First-principles data

At the r2SCAN+rVV10 level, TaCuRb$_2$Se$_4$ [No. 70] shows a hole eff. mass (a direction) of 0.92 m_0, a m$_h$* along b of 3.6 m_0 and a hole effective mass along c of 36 m_0. According to r2SCAN+rVV10, Gd$_2$BaSe$_4$ [No. 62] has a hole eff. mass (a direction) of 0.41 m_0, a hole effective mass along c of 1.8 m_0 and a m$_h$* along b of 2.1 m_0. According to r²SCAN, Ag$_2$CaSrP$_2$ [No. 164] has a m* of holes parallel to the (001) plane of 0.13 m_0 and a hole effective mass along c of 0.86 m_0. According to r2SCAN+rVV10, C$_5$H$_{14}$AsNO$_4$ [No. 4] has a hole effective mass at 6° from the a axis of 10 m_0 and a m$_h$* along b of 29 m_0. According to r²SCAN, Cu2Zn3(SO4)2(OH)6·4H2O [P-1] has a hole effective mass m$_h$* at 3° to the [1$\bar{1}$0] axis of 2.6 m_0 and a hole effective mass m$_h$* at 13° to the [110] axis of 7.4 m_0. According to r2SCAN+rVV10, C$_{11}$H$_9$N$_3$ [No. 2] has a hole effective mass m$_h$* at 8° to the [1$\bar{1}$$\bar{1}$] axis of 13 m_0 and a hole effective mass m$_h$* at 9° to the [1$\bar{1}$1] axis of 14 m_0. At the r2SCAN+U level, RbFeC$_2$O$_6$ [No. 148] shows a m* of holes parallel to the (001) plane of 3.5 m_0. At the r2SCAN+U level, SnMn$_3$Li$_4$O$_8$ [No. 12] shows a valence-band hole effective mass at an angle of 18° to the reciprocal axis c* of 1.9 m_0 and a m$_h$* along b of 4.6 m_0.